Calculated properties

CsCu2I2Br [Cmcm, No. 63]
functional: r2SCAN meta-GGA
ρ_calc: 4.84 g/cm^3
cohesive energy: 2.84 eV/atom

LaRhSiH [P4/nmm, No. 129]
functional: r2SCAN meta-GGA
ρ_calc: 6.66 g/cm^3
decomposition energy (negative if stable): -21 meV atom⁻¹
cohesive energy: 5.10 eV/atom
DOS at the Fermi level: 0.42 per eV per atom

potassium titanium fluoride KTiF4 [Amm2, No. 38]
functional: r²SCAN+U
ρ_calc: 2.75 g/cm^3
decomposition energy (negative if stable): 25 meV atom⁻¹

lanthanum platinum silicide LaPt2Si2 [P4/nmm, No. 129], spin polarisation off
functional: r2SCAN meta-GGA
atomic volume: 18.3 Å³/atom

potassium iron oxide KFe2O3 [Cm, No. 8]
functional: r²SCAN+U
ρ_calc: 4.61 g/cm^3

lithium cadmium germanide Li3CdGe [R3m, No. 160]
functional: r²SCAN+rVV10
magnetic moment per atom: 0.00 Bohr magnetons per atom

intermetallic ScAl [Cmcm, No. 63]
functional: DFT (PBE)
ρ_calc: 2.95 g/cm^3
decomposition energy (negative if stable): 41 meV atom⁻¹
cohesive energy: 4.19 eV/atom
DOS at the Fermi level: 1.15 per eV per atom

MnCrO(PO4) [C2/c, No. 15]
functional: r²SCAN+U
computed minimum direct energy gap: 2.26 eV